Cu2GeHgSeTe3 (Cm, monoclinic), -2.4% biaxial strain in the (001) plane
functional: r²SCAN
calculated E_g: 0.0 eV

Ni6PdW (P4/mmm, tetragonal)
functional: HSE06
calculated E_g: 0.0 eV

CN2Pb (P6_3/mmc, hexagonal)
functional: GGA-PBEsol
calculated E_g: 0.5 eV

LaCuP (P63/mmc)
functional: GGA-PBEsol
calculated E_g: 0.0 eV